Simulation summary

crystal & system & functional & remark & electron collisional ionisation rate coefficient in a Maxwellian plasma with kT_e = 2 eV [m³/s] & electron collisional ionisation rate coefficient in a Maxwellian plasma with kT_e = 3 eV [m³/s] & electron collisional ionisation rate coefficient in a Maxwellian plasma with kT_e = 5 eV [m³/s] & electron collisional ionisation rate coefficient in a Maxwellian plasma with kT_e = 10 eV [m³/s] \\
\hline
gaseous Ru(PhEt)(chd) & name: (1,3-cyclohexadiene)(ethylbenzene)ruthenium & binary-encounter-Bethe (BEB) theory on Hartree-Fock orbitals with an ωB97M-V threshold & not checked against measurements; Hartree-Fock's electronic state may differ from DFT's & 2e-15 & 1.1e-14 & 6e-14 & 2.8e-13 \\